DFT results

Calculations on an H atom (of a hydroxyl; nearest O at 0.972 and 2.45 Å; its O has Zn at 1.94 Å (which has 4 O), Zn at 2.13 Å (3 O), In at 2.17 Å (6 O)) at interstitial H (charge -1; as a hydroxyl; nearest metals Zn at 2.4 Å, In at 2.5 Å, Zn at 2.5 Å, Zn at 2.9 Å and Ga at 3.1 Å) in underdense amorphous InGaZnO4 of density 4.75 g/cm³ with HSE06 on r²SCAN geometries (remark: such values missed their lab check, which had only other elements; a learned potential made the glass; metals trap two of the electrons, and in HSE06 such forms are almost never as stable as charge +1) yield a quadrupole coupling C_Q of ²H of 0.281 MHz and a field-gradient asymmetry η of 0.04.